harmonic transition-state theory on rev-vdW-DF2 run on the reaction HCOOH* → CHOH* + O* on Mo(321) precovered with 10.8 F per nm², 1.11 nm² cell (remark: this method missed its lab check on clean surfaces' barriers; any barrier to entering the layer is left out) finished: log10 of the reactive sticking probability at 300 °C, assuming no blocking by the layer = -2.4
harmonic transition-state theory on rev-vdW-DF2 run on the reaction H2O* → OH* + H* on Ru(0001) precovered with 1.9 (MeCp) per nm², 1.59 nm² cell (remark: this method missed its lab check on clean surfaces' barriers; any barrier to entering the layer is left out) finished: log10 of the reactive sticking probability at 300 °C, assuming no blocking by the layer = -2.6
harmonic transition-state theory on rev-vdW-DF2 run on step Rh(acac)(CO)2* → Rh(CH3C(O)CHC(CH2)O)(CO)2* + H* on the (111) surface of rhodium precovered with 6.4 CH3 species per square nanometre, 1.57 nm² cell, acac: acetylacetonate (remark: this method missed its lab check on clean surfaces' barriers; the barrier may be too high, as the path starts above the reactants' lowest state; any barrier to entering the layer is left out; may be too fast, as any rise to the separated fragments isn't counted) finished: log10 of the reactive sticking probability at 300 °C, assuming no blocking by the layer = 0.0
harmonic transition-state theory on RPBE//rev-vdW-DF2 run on HCOOH* → HCOO* + H* on Ir(211) precovered with 1.8 CH2CHCH2/nm², simulation cell of 1.09 nm² in the surface plane (remark: the barrier may be too low, as DFT didn't follow the whole path; any barrier to entering the layer is left out) finished: log10 of the reactive sticking probability at 300 °C, assuming no blocking by the layer = -2.6